Simulation summary

At the r2SCAN+rVV10 level, SbBSe (R-3m) (+3% (0001) biaxial strain) shows an average volume per atom of 20 Å³/atom.
At the SCAN+rVV10 level, BaMg2LaFe (Imma) (Imma ordered phase) shows an electronic density of states near the Fermi level (within about 0.4 eV) of 0.714 states/eV per atom.